Simulation summary

Formula	Space group	System	Functional	Remark	Result
rocksalt VC	-	neutral H at an interstitial site (H_{i}), V-rich environment, 32 atoms per supercell	rev-vdW-DF2	doubtful: it includes the strain energy of another functional's geometry	formation energy 1.78 eV
orthorhombic SnGeSi4 (010)	Imm2	8.0 Å layer with hydrogen surface passivation	GGA-PBE	-	electron affinity 3.62 eV